{"formula": "Ir2PtNiSi4 (iridium platinum nickel silicide)", "sg": "Pm", "case": "V(Si)^× (site 3 of 4), 32-atom cell", "xc": "PBE", "average outward breathing displacement of the defect's nearest neighbours [Å]": -0.024, "maximum change in position of a host atom [Å]": 0.133}
{"formula": "Ti2Al5 intermetallic", "sg": "R-3m", "case": "V(Al)^× (site 3 of 3), 28-atom cell", "xc": "PBEsol", "average outward breathing displacement of the defect's nearest neighbours [Å]": -0.039, "maximum change in position of a host atom [Å]": 0.079}
{"formula": "TaZrS4 (tantalum zirconium sulfide)", "sg": "P2/m", "case": "Ta(Zr)^×, 24-atom cell", "xc": "r2SCAN+D3(BJ)", "average outward breathing displacement of the defect's nearest neighbours [Å]": -0.059, "maximum change in position of a host atom [Å]": 0.122}
{"formula": "Cr2CoNiSb2 (chromium cobalt nickel antimonide)", "sg": "R3m", "case": "V(Co)^×, 24-atom cell", "xc": "PBEsol", "average outward breathing displacement of the defect's nearest neighbours [Å]": -0.077, "maximum change in position of a host atom [Å]": 0.121}
{"formula": "Zn3InGaO6 (zinc indium gallium oxide)", "sg": "R3m", "case": "V(Zn)^× (site 2 of 3), 33-atom cell", "xc": "PBEsol", "average outward breathing displacement of the defect's nearest neighbours [Å]": 0.300, "maximum change in position of a host atom [Å]": 0.364}
{"formula": "Zr3Ta3Al2C4", "sg": "P-3m1", "case": "neutral Ta vacancy (6-fold site), 36-atom cell", "xc": "r2SCAN", "average outward breathing displacement of the defect's nearest neighbours [Å]": 0.110, "maximum change in position of a host atom [Å]": 0.113}
{"formula": "CrBO3", "sg": "R-3c", "case": "Cr(B)^×, 40-atom cell", "xc": "PBEsol", "average outward breathing displacement of the defect's nearest neighbours [Å]": 0.202, "maximum change in position of a host atom [Å]": 0.227}
{"formula": "CsAuSe (cesium gold selenide)", "sg": "Cmcm", "case": "Cs(Au)^×, 24-atom cell", "xc": "PBE", "average outward breathing displacement of the defect's nearest neighbours [Å]": 0.425, "maximum change in position of a host atom [Å]": 0.738}
{"formula": "In3GaAl2As6 (indium gallium aluminum arsenide)", "sg": "P3m1", "case": "V(Al)^× (site 2 of 2), 36-atom cell", "xc": "r2SCAN", "average outward breathing displacement of the defect's nearest neighbours [Å]": -0.569, "maximum change in position of a host atom [Å]": 2.135}
{"formula": "ordered Ga0.375Al0.625As0.5Sb0.5", "sg": "P3m1", "case": "V(Ga)^× (site 3 of 3), 48-atom cell", "xc": "PBEsol", "average outward breathing displacement of the defect's nearest neighbours [Å]": -0.259, "maximum change in position of a host atom [Å]": 0.859}
{"formula": "ordered Sn0.25Ge0.75", "sg": "P63mc", "case": "Sn(Ge)^× (next to 1 Ge and 3 Sn), 32-atom cell", "xc": "PBEsol", "average outward breathing displacement of the defect's nearest neighbours [Å]": 0.113, "maximum change in position of a host atom [Å]": 0.150}
{"formula": "zinc blende GaAs", "case": "V(Ga)^×, 54-atom cell", "xc": "PBEsol", "average outward breathing displacement of the defect's nearest neighbours [Å]": -0.262, "maximum change in position of a host atom [Å]": 0.262}
{"formula": "Sn3CGe2", "sg": "P3m1", "case": "V(Sn)^× (next to 1 C), 24-atom cell", "xc": "PBEsol", "remark": "doubtful: the result may have an error that comes from the set-up or the analysis", "average outward breathing displacement of the defect's nearest neighbours [Å]": -0.105}
{"formula": "MoSSe", "sg": "Cm", "case": "V(Se)^× (site 2 of 3), 27-atom cell", "xc": "PBE+D3(BJ)", "average outward breathing displacement of the defect's nearest neighbours [Å]": -0.024, "maximum change in position of a host atom [Å]": 0.089}
{"formula": "ZnRh2O4 (zinc rhodium oxide)", "sg": "Fd-3m", "case": "V(O)^×, 56-atom cell", "xc": "PBE", "average outward breathing displacement of the defect's nearest neighbours [Å]": -0.151, "maximum change in position of a host atom [Å]": 0.302}
{"formula": "Ga2AlAs3 (gallium aluminum arsenide)", "sg": "P3m1", "case": "V(Ga)^× (site 1 of 2), 24-atom cell", "xc": "PBEsol", "average outward breathing displacement of the defect's nearest neighbours [Å]": -0.254, "maximum change in position of a host atom [Å]": 0.343}
{"formula": "CsFeSe2", "sg": "Immm", "case": "neutral Cs vacancy, 32-atom cell", "xc": "PBE", "average outward breathing displacement of the defect's nearest neighbours [Å]": -0.036, "maximum change in position of a host atom [Å]": 0.568}
{"formula": "Ge2SiC", "sg": "P3m1", "case": "V(C)^×, 36-atom cell", "xc": "r2SCAN", "average outward breathing displacement of the defect's nearest neighbours [Å]": -0.251, "maximum change in position of a host atom [Å]": 1.546}
{"formula": "AuSb2 (gold antimonide)", "sg": "Pa-3", "case": "V(Au)^×, 24-atom cell", "xc": "PBE", "average outward breathing displacement of the defect's nearest neighbours [Å]": -0.205, "maximum change in position of a host atom [Å]": 0.255}
{"formula": "MgAlB4 (magnesium aluminum boride)", "sg": "Immm", "case": "V(Mg)^×, 24-atom cell", "xc": "r2SCAN", "average outward breathing displacement of the defect's nearest neighbours [Å]": -0.022, "maximum change in position of a host atom [Å]": 0.080}
{"formula": "TiTaCN", "sg": "R3m", "case": "V(N)^×, 28-atom cell", "xc": "r2SCAN", "average outward breathing displacement of the defect's nearest neighbours [Å]": 0.046, "maximum change in position of a host atom [Å]": 0.085}
{"formula": "NiAsSe", "sg": "P213", "case": "neutral Se-on-Ni antisite, 24-atom cell", "xc": "PBE", "average outward breathing displacement of the defect's nearest neighbours [Å]": 0.221, "maximum change in position of a host atom [Å]": 0.244}
{"formula": "La5Sn3 intermetallic", "sg": "P63/mcm", "case": "V(Sn)^×, 32-atom cell", "xc": "r2SCAN", "average outward breathing displacement of the defect's nearest neighbours [Å]": 0.028, "maximum change in position of a host atom [Å]": 0.137}
{"formula": "In4Ga2P3As3", "sg": "Cm", "case": "Ga(In)^× (site 4 of 4), 36-atom cell", "xc": "r2SCAN", "average outward breathing displacement of the defect's nearest neighbours [Å]": -0.142, "maximum change in position of a host atom [Å]": 0.150}